[r²SCAN+rVV10] monoclinic (P21/c) ZrO2 with La on 6.25% of the cation sites and compensating vacancies on 1.56% of the O sites, clamped to the polar phase's (001) plane at -1% biaxial strain, in its own lowest orientation, one quasi-random Zr30La2O63 cell: volume per cation site = 34.89 Å³, mean in-plane stress (positive if tensile) = -4.7 GPa
[r²SCAN+rVV10] tetragonal polymorph of HfO₂ (P42/nmc) with 3.12% of its cation sites taken by Sc and 3.12% by Ta, zero external stress, random alloy modelled by one Hf₃₀ScTaO₆₄ SQS: volume per cation site = 32.95 Å³
[r²SCAN+rVV10] polar orthorhombic (Pca21) Hf0.5Zr0.5O2 with Sb on 12.5% of the cation sites and compensating vacancies on 3.12% of the O sites, stress-free, one quasi-random Hf14Zr14Sb4O62 cell, uniform polarization reversal through the tetragonal structure: volume per cation site (at the transition state) = 34.26 Å³, calculated band gap (at the transition state) = 2.64 eV
[r²SCAN+rVV10] t-HfO₂ (space group P42/nmc) with 12.5% Si placed in adjacent cation planes in turn, the planes perpendicular to c of the polar phase, Hf₂₈Si₄O₆₄ periodic cell, no epitaxial constraint, relaxed lattice (remark: the tetragonal cell is distorted, and is tetragonal only on average): volume per cation site = 32.51 Å³